WNBr, sheet / PBE (remark: doubtful) / work function φ 5.2 eV
SnZrBi2Br2, sheet / vdW-DF-cx / work function φ 4.5 eV
In2Te3, sheet / PBE / work function φ 5.4 eV
HfMoS₄, nanosheet / BLYP / work function φ 5.9 eV
FeI2, sheet, -1.2% biaxial strain in its plane / RPBE / work function φ 4.7 eV
TaMoS₄, nanosheet, +1% in-plane uniaxial strain perpendicular to the shortest lattice vector / PBE+SOC / work function φ 5.9 eV
WTaTe₄, nanosheet, -1.5% in-plane biaxial strain / RPBE / work function φ 4.6 eV
TiTaS2Te2, sheet / PBE / work function φ 4.8 eV
TiF₃ (titanous fluoride), nanosheet, +1% in-plane biaxial strain / PBEsol / work function φ 4.6 eV
AuGaSSe, nanosheet / PBE+D4 (remark: doubtful) / work function φ 5.4 eV
TaMoSe₂S₂, nanosheet / r²SCAN (remark: doubtful) / work function φ 5.8 eV
NbSnS4, sheet / r2SCAN+SOC / work function φ 6.1 eV
Re₂S₃Se, nanosheet / HSEsol (remark: doubtful: this k-mesh is coarse for a metal) / work function φ 5.1 eV
CoCrS₂I₂, nanosheet, lattice parameters set to CoCrS₂Br₂ values / PBEsol / work function φ 5.0 eV
TaS₂ (tantalum disulphide), nanosheet, -2.4% in-plane biaxial strain / PBEsol / work function φ 5.9 eV
VFeBr₆, nanosheet / PBEsol / work function φ 5.8 eV